Relaxed structures from a DFT study of these cases, among others:
- the reaction 1/2 S2(g) → S(surface) on initially bare NiAl(110), after adsorbing 1.1 S per nm²
- the reaction S(g) → S(surface) on initially bare NiAl(110), after adsorbing 1.1 S per nm²
- the reaction H2S(g) → S(surface) + H2(g) on initially bare NiAl(110), after adsorbing 1.1 S per nm²
- the removal of one surface atom as Ni(g) on initially bare NiAl(110), after adsorbing 1.1 S per nm²
- the removal of one surface atom as Ni(g) on bare NiAl(110)
- the reaction 1/2 S2(g) → S(surface) on initially bare NiAl(110), after adsorbing 4.3 S per nm²
- the reaction S(g) → S(surface) on initially bare NiAl(110), after adsorbing 4.3 S per nm²
- the reaction H2S(g) → S(surface) + H2(g) on initially bare NiAl(110), after adsorbing 4.3 S per nm²

They can include metastable forms and reference structures, such as a clean host or a free molecule. Learned potentials proposed many of the starting structures, and made any amorphous part.

The surface at one coverage (Al32Ni32S12, net moment 1 μB), relaxed in r2SCAN+rVV10 with the first 32 atoms held:
76
Lattice="11.4299 0 0 -5.7149 8.0822 0 0 0 26" pbc="T T F"
Al 1.429 0 2
Al 4.286 0 2
Al 7.144 0 2
Al 10.001 0 2
Ni 0 2.021 2
Ni 2.857 2.021 2
Ni 5.715 2.021 2
Ni 8.572 2.021 2
Al -1.429 4.041 2
Al 1.429 4.041 2
Al 4.286 4.041 2
Al 7.144 4.041 2
Ni -2.857 6.062 2
Ni 0 6.062 2
Ni 2.857 6.062 2
Ni 5.715 6.062 2
Ni 0 0 4.021
Ni 2.857 0 4.021
Ni 5.715 0 4.021
Ni 8.572 0 4.021
Al -1.429 2.021 4.021
Al 1.429 2.021 4.021
Al 4.286 2.021 4.021
Al 7.144 2.021 4.021
Ni -2.857 4.041 4.021
Ni 0 4.041 4.021
Ni 2.858 4.041 4.021
Ni 5.715 4.041 4.021
Al -4.286 6.062 4.021
Al -1.429 6.062 4.021
Al 1.429 6.062 4.021
Al 4.286 6.062 4.021
Ni 8.605 1.974 5.884
Ni 5.737 6.091 5.904
Al 4.255 0.048 6.031
Ni 0.008 1.984 6.004
Ni 2.87 2.032 5.964
Al -1.428 3.959 6.04
Al 1.401 3.987 6.01
Ni -2.894 6.021 6.037
Ni 2.779 6.049 6
Al 4.265 8.027 6.017
Al -4.284 8.078 5.993
Al 7.146 0.018 6.099
Ni 5.669 1.997 6.126
Al 7.186 3.967 6.128
Al 4.278 4.081 6.117
Ni 0.063 5.998 6.167
S -1.459 6.553 7.7
Ni 11.348 0.085 7.912
Al 1.476 1.894 7.922
Ni 4.367 5.699 7.903
Ni 2.917 7.692 7.918
Ni 7.632 1.999 8.038
Ni -0.045 3.989 8.039
Ni -2.727 4.48 8.047
Al 6.889 6.035 7.967
Al 1.917 5.482 8.208
Ni 3.647 3.126 8.316
S 5.413 1.663 8.377
Ni 6.104 3.851 8.375
S 9.6 1.254 8.908
S 1.683 3.48 9.48
S -4.304 7.647 9.618
S 4.741 4.784 9.829
S -1.537 4.365 9.947
S 1.544 6.828 10.079
Al 7.673 3.626 10.213
Al 5.848 0.505 10.334
Al -2.453 6.356 10.666
Al 8.836 0.272 10.801
Al 5.775 6.414 11.061
S 7.296 1.795 11.573
S -1.52 8.06 11.644
S 7.47 5.23 11.967
S 4.517 7.659 12.32
